DFT results

Pt-site Co in free-standing 1T-PtS2 single layer; rev-vdW-DF2 (remark: not checked against measurements); formation energy when neutral (from hcp Co and fcc Pt): 0.71 eV
Br on Se's site in free-standing monolayer 1T-PtSe2; HSE (remark: a hybrid suits the metal reservoir poorly; a lower bound, as the guest's own compounds aren't counted; not checked against measurements); formation energy when neutral (Pt-rich, with Br from solid Br): 0.03 eV; formation energy when neutral (Se-rich, with Br from solid Br): 0.81 eV
OH occupying one Se site in an unsupported 1T-phase HfSe2 monolayer; r²SCAN+rVV10 (remark: depends on the cell's size; a lower bound, as the guest's own compounds aren't counted; not checked against measurements); formation energy when neutral (Hf-rich, with O from O2 gas and H from H2 gas): -4.09 eV; formation energy when neutral (Se-rich, with O from O2 gas and H from H2 gas): -1.89 eV
selenium ad-atom on a single freestanding sheet of 2H-phase WS2; r²SCAN+rVV10 (remark: not checked against measurements); formation energy when neutral (from solid Se): 1.34 eV
substitutional Si on the W site in freestanding 2H-WSe2 monolayer; r²SCAN+rVV10 (remark: not checked against measurements); formation energy when neutral (from diamond-structure Si and bcc W): 3.48 eV
O_S + V_S (same atomic plane) in a free-standing 2H-MoS2 ML; rev-vdW-DF2 (remark: a lower bound, as the guest's own compounds aren't counted; not checked against measurements); formation energy when neutral (Mo-rich, with O from O2 gas): -1.23 eV; formation energy when neutral (S-rich, with O from O2 gas): 1.44 eV
Re_Mo + H adatom pair in a suspended 2H-MoSe2 monolayer; rev-vdW-DF2 (remark: the same atoms are lower as another defect; not checked against measurements); formation energy when neutral (from hcp Re, H2 gas and bcc Mo): 2.78 eV
N vacancy filled by CH3 in a freestanding h-BN monolayer; HSE (remark: the same atoms are lower as another defect; depends on the cell's size; a lower bound, as the guest's own compounds aren't counted; not checked against measurements); formation energy when neutral (B-rich, with C from graphite and H from H2 gas): 0.75 eV; formation energy when neutral (N-rich, with C from graphite and H from H2 gas): 3.42 eV
S-site Al in free-standing 1T-SnS2 single layer; HSE (remark: the same atoms are lower as another defect; not checked against measurements); formation energy when neutral (from fcc Al and α-S): 3.19 eV
substitutional Y on the Te site in freestanding 2H-MoTe2 monolayer; r²SCAN+rVV10 (remark: not checked against measurements); formation energy when neutral (from hcp Y and solid Te): 0.98 eV
Ni on Se's site in free-standing monolayer InSe; HSE (remark: the same atoms are lower as another defect; a hybrid suits the metal reservoir poorly; a lower bound, as the guest's own compounds aren't counted; not checked against measurements); formation energy when neutral (In-rich, with Ni from fcc Ni): 2.19 eV; formation energy when neutral (Se-rich, with Ni from fcc Ni): 3.48 eV
an adatom of Te on free-standing monolayer GaTe; rev-vdW-DF2 (remark: not checked against measurements); formation energy when neutral (from solid Te): 1.33 eV; formation energy when neutral (Ga-rich): 1.90 eV; formation energy when neutral (Te-rich): 1.33 eV
S_Se in a penta-PdSe2 single layer without substrate; rev-vdW-DF2 (remark: not checked against measurements); formation energy when neutral (from α-S and solid Se): -0.05 eV
Hf-site Ta in free-standing 1T-HfS2 single layer; r²SCAN+rVV10 (remark: not checked against measurements); formation energy when neutral (from bcc Ta and hcp Hf): 2.43 eV
Ge substituting for Sn in free-standing monolayer SnO; rev-vdW-DF2 (remark: a lower bound, as the guest's own compounds aren't counted; not checked against measurements); formation energy when neutral (Sn-rich, with Ge from diamond-structure Ge): 0.38 eV; formation energy when neutral (O-rich, with Ge from diamond-structure Ge): -2.25 eV
C-doped puckered SnSe monolayer, C on the Se sublattice, free-standing; rev-vdW-DF2 (remark: its spin or shape changed in this method; not checked against measurements); formation energy when neutral (from graphite and solid Se): 4.47 eV
Te substituting for Se in free-standing monolayer GaSe; HSE (remark: a lower bound, as the guest's own compounds aren't counted; not checked against measurements); formation energy when neutral (Ga-rich, with Te from solid Te): -0.84 eV; formation energy when neutral (Se-rich, with Te from solid Te): 0.58 eV